Calculated properties

LAK with a full core hole on r2SCAN geometries run on amorphous Ga-Zn oxide (Ga:Zn = 1:1), random O atom, defect-free (remark: such values missed their lab check; a learned potential made the glass) finished: 1σ(E_centroid) for O K-edge XAS over 64 sites = 0.22 eV, centre of gravity of the oxygen K-edge absorption spectrum in the range 528–548 eV (broadened by 1 eV, calibrated to the experimental ZnO peak), mean for the 27 sites with 2 Ga and 1 Zn nearest neighbours = 538.74 eV, centre of gravity of the oxygen K-edge absorption spectrum in the range 528–548 eV (broadened by 1 eV, calibrated to the experimental ZnO peak), mean for the 5 sites with 2 Ga and 2 Zn nearest neighbours = 538.74 eV, mean O K-edge centroid energy for O bonded to 3 Ga (5 sites, 528–548 eV window, 1 eV broadening, calibrated against the experimental ZnO peak) = 538.78 eV, centre of gravity of the oxygen K-edge absorption spectrum in the range 528–548 eV (broadened by 1 eV, calibrated to the experimental ZnO peak), mean for the 12 sites with 1 Ga and 2 Zn nearest neighbours = 538.58 eV, centre of gravity of the oxygen K-edge absorption spectrum in the range 528–548 eV (broadened by 1 eV, calibrated to the experimental ZnO peak), mean for the 12 sites with 1 Ga and 3 Zn nearest neighbours = 538.51 eV
r2SCAN with a full core hole run on non-crystalline In–Ga–Zn oxide with [In]:[Ga]:[Zn] = 2:1:2, hydroxyl's O at interstitial H (charge +1) (remark: such values missed their lab check; a learned potential made the glass; some sites aren't minima in HSE06; some sites include a lasting rearrangement of the glass) finished: 1σ(E_centroid) for O K-edge XAS over 28 sites = 0.28 eV, mean O K-edge centroid energy for O bonded to 2 In (4 sites, 528–548 eV window, 1 eV broadening, calibrated against the experimental ZnO peak) = 539.19 eV, centre of gravity of the oxygen K-edge absorption spectrum in the range 528–548 eV (broadened by 1 eV, calibrated to the experimental ZnO peak), mean for the 3 sites with 2 In and 1 Ga nearest neighbours = 539.78 eV, centre of gravity of the oxygen K-edge absorption spectrum in the range 528–548 eV (broadened by 1 eV, calibrated to the experimental ZnO peak), mean for the 6 sites with 2 In and 1 Zn nearest neighbours = 539.34 eV, centre of gravity of the oxygen K-edge absorption spectrum in the range 528–548 eV (broadened by 1 eV, calibrated to the experimental ZnO peak), mean for the 4 sites with 1 In and 1 Zn nearest neighbours = 539.42 eV, centre of gravity of the oxygen K-edge absorption spectrum in the range 528–548 eV (broadened by 1 eV, calibrated to the experimental ZnO peak), mean for the 4 sites with 1 In and 2 Zn nearest neighbours = 539.23 eV